Simulation summary

TiN(111), with a full layer of NH in the places of the next N, F atom (bonded to Ti of the surface; accepting an H bond from N; one of 2 alike) of reacted SF6 (split into F4S (with no bond to the surface) and 2 × F (on Ti)), coverage 1.08 per nm² by RPBE ΔSCF on r2SCAN+rVV10 geometries (remark: its lab check passed, but had no case like this; an idealized termination; other products may be lower) -> F 1s binding energy (referenced to the Fermi level, calibrated to one measured line) 683.86 eV
amorphous SiO2 with 1.4 free OH per nm², etch step (*O)3SiF + HF(g) → (*O)2SiF2 + *OH (HF breaking the Si-O back bond, with a neighbouring group of the surface as the proton's relay), at the Si that starts bonded to F at 1.58, O at 1.63, O at 1.63 and O at 1.65 Å, whose 1.63 Å bond breaks, 1.45 nm² cell by rev-vdW-DF2//r2SCAN+rVV10 (remark: not checked against measurements; one patch of a glass that a learned potential made; one site of one small amorphous model; the surface is metastable, as it has a lower form) -> energy change on adsorption of the intact reactant (negative if bound) -0.58 eV, reaction energy ΔE at the best site identified (product minus isolated reactants) -1.83 eV
zinc-blende ZnS (F-43m), Ag migration by the interstitial mechanism, path: the lowest for long-range travel, charge +1 by PBEsol (remark: a rival form or path lies close; an unconfirmed saddle; not checked against measurements) -> migration volume (positive if pressure raises the barrier) 3.8 Å^3, rate of change of the diffusion barrier with equibiaxial tensile strain in the (001) plane -15 meV/%, min. dE_m/dε over orientations (uniaxial stress ∥ [110], tensile ε > 0) -21 meV/%, max. dE_m/dε over orientations (uniaxial stress ∥ [110], tensile ε > 0) 5 meV/%
cubic RuSi (Pm-3m), substitutional Ti on the Si site (Ti_Si) by r²SCAN (remark: not checked against measurements) -> solution energy of Ti relative to bulk Ti and bulk Si -1.10 eV
pristine (001) facet of m-ZrO2, O atom (in CH3O; bonded to C, and to 2 Zr of the surface) of reacted MeOH (split into CH3O (on Zr) and H (on O)), coverage 0.93 × 10¹⁴ cm⁻² by HSE06 ΔSCF on r2SCAN+rVV10 geometries (remark: its lab check passed, but had no case like this; the surface is metastable, as it has a lower form; other products may be lower) -> BE(O 1s) relative to E_vac of the surface prior to adsorption (single-line experimental calibration) 536.95 eV, O 1s CLS relative to the substrate component 1.26 eV
lithium- and tantalum-codoped wurtzite AlN, with 4.17% and 4.17% of cation sites occupied, respectively, stress-free, single Al44Li2Ta2N48 special quasirandom structure, collective polarization reversal through the hexagonal-BN-like intermediate by r2SCAN+rVV10 -> transition-state volume per cation 19.92 Å^3, transition-state c/a ratio 1.302, calculated band gap Eg (at the transition state) 2.16 eV
a Ge dangling bond (backed by three Ge) with added SH near the interface of HfO2 on Ge(001), 0.6 Å into the Ge from interface 2, the lower (001) face of Ge against HfO2 by r²SCAN (remark: one site in one model; shallow levels aren't counted; a lower structure may be missing; the passivant also bonds to other atoms; includes a wider rearrangement of the stack; a nearby site is lower; a lower state of another sort isn't counted; its depth differs with its charge) -> q for all EF within the Ge band gap 0.00 e
gas-phase ligand exchange Pt(CH3)3Cp + Zn(C2H5)2 → Pt(C2H5)(CH3)2Cp + Zn(C2H5)(CH3) by PBE0-D3(BJ)//ωB97X-D3(BJ) (remark: not checked against measurements; DFT didn't confirm the whole path; part of the path wasn't followed, so the barrier may be higher) -> TS enthalpy at 298 K relative to separated reactants (singlet pathway, step 2 of 2) 95.3 kJ/mol
bixbyite In2O3 (Ia-3), Mo on In's site next to N on O's site, charge +2, C1 symmetry, local vibrational mode: the highest of 4 found about its light atoms, mainly a stretch of Mo-N by r²SCAN -> kinetic energy distribution (KED) fraction for the N atom in the defect 0.84, fraction of the mode's kinetic energy on a Mo atom 1.75 Å from the defect's N atom 0.08, vibration angle of the defect's N atom from a ⟨111⟩ direction 13 °
wurtzite CdS (P63mc) with Br on 2.78% of the S sites (5.5×10²⁰ cm⁻³), periodic array of neutral dopants, at the undoped r2SCAN+rVV10 lattice, no spin-orbit coupling by r²SCAN (remark: the same calculation in HSE06 missed its lab check) -> calculated energy gap change due to doping, between the band edges of host character -0.021 eV
N on Si's site with added H near the interface of nitrided SiO2 on Si(001), at a depth of 2.6 Å in the Si from interface 1 by HSE06 (remark: one site in one model; includes a wider rearrangement of the stack; its rebonding leaves an atom further out short of a bond; the passivant doesn't stay bonded at the defect; not checked against measurements) -> hydrogen binding energy at εF = ε_VBM(Si), taking interstitial H at a depth of 8.6 Å in Si as the reference (positive when binding is favourable) 2.63 eV
Y2Si2O7 in non-crystalline form, one H2O molecule, single-cell bottleneck, center-to-nearest-atom distance 1.81 Å in the pristine glass, closest approach 1.35 Å between H and O by PBE0-D3(BJ) on r2SCAN+rVV10 geometries (remark: not checked against measurements; a learned potential made the glass; bonds of the glass change; for the intact gas, which may also react with the glass; the gas reacts beyond the saddle; a lower path may be missing) -> Ea for permeation (highest transition state on the easiest route through the glass vs. the free gas) 1.85 eV, diffusion energy barrier ΔE_diff (top of the easiest pathway through the glass, with the lowest-energy site as zero) 2.72 eV
amorphous indium-zinc oxide (5:1 In:Zn), O atom (of a hydroxyl; neighbours In at 2.14 Å (which has 5 O), In at 2.15 Å (6 O); H at 1.000 Å; 1.0 Å from the defect) at interstitial H (charge -1; as a hydroxyl; nearest metals In at 2.6 Å, In at 2.7 Å, In at 2.7 Å, In at 3.0 Å and In at 3.1 Å) by r²SCAN (remark: such values missed their lab check; a learned potential made the glass; it may ionize in a larger cell; metals trap two of the electrons, and in HSE06 such forms are almost never as stable as charge +1; includes a lasting rearrangement of the glass) -> NQCC C_Q for ¹⁷O 5.49 MHz, quadrupolar asymmetry 0.48
corundum (Al2O3), substitutional Ga on the Al site next to the Cu interstitial (Ga_Al–Cu_i), charge +3, spin 1, about C1 symmetry, nucleus: O with 4 Al at 1.91 to 2.12 Å and 1 Cu at 1.92 Å, 1.92 Å from the atom with the most spin, the higher in isotropic coupling's size of 2 such by HSE06 -> smallest-magnitude principal value of the ¹⁷O hyperfine tensor -3.77 MHz, ¹⁷O principal hyperfine coupling constant (middle by magnitude) -3.86 MHz, ¹⁷O principal hyperfine coupling constant (largest in magnitude) -49.1 MHz, core-polarization contribution to the ¹⁷O isotropic hyperfine coupling constant 11.9 MHz
amorphous multicomponent oxide with In, Ga and Zn cations in a mole ratio of 3:1:1, In atom (neighbours O at 2.13, 2.13, 2.16, 2.20 and 2.31 Å; H at 2.02 Å; nearest metal Ga at 3.02 Å; 2.02 Å from the defect) at an O vacancy holding one H (charge -1; as H on metal; the missing O was bonded to 4 In; nearest metals In at 2.2 Å, In at 2.3 Å, In at 2.5 Å, In at 2.6 Å and Ga at 3.5 Å) by r²SCAN (remark: not checked against measurements; a learned potential made the glass; it may ionize in a larger cell; metals trap two of the electrons, and in HSE06 such forms are almost never as stable as charge +1; without the cell's charged background, about 0.2 eV higher per unit of positive charge; with the core hole its sign may differ) -> In 1s binding energy shift in the initial-state approximation, relative to the In mean in the pristine film 0.44 eV, initial-state ΔBE(In 1s) vs. the same atom without the defect 0.41 eV
InGaZnO4 in a low-density amorphous state at 4.75 g/cm³, Ga atom (neighbours O at 1.81, 1.86, 1.87 and 1.88 Å; nearest metal Zn at 3.00 Å; 4.55 Å from the defect) at an O vacancy (charge +1; the missing O was bonded to 2 In and 1 Zn; nearest metals In at 2.1 Å, Zn at 2.4 Å, Zn at 2.8 Å, Zn at 3.7 Å and Ga at 4.0 Å) by r²SCAN (remark: not checked against measurements; a learned potential made the glass; this method's Ga and In couplings were 30 to 70% too small in two measured radicals; the isotropic part lacks core polarization; this form is never the stable one in HSE06) -> isotropic ⁶⁹Ga hyperfine interaction A_iso 85.0 MHz, principal ⁶⁹Ga hyperfine coupling constant of smallest magnitude 80.3 MHz, principal value of A(⁶⁹Ga) with the second-largest magnitude 80.8 MHz, ⁶⁹Ga hyperfine coupling Azz (largest-magnitude principal value) 93.8 MHz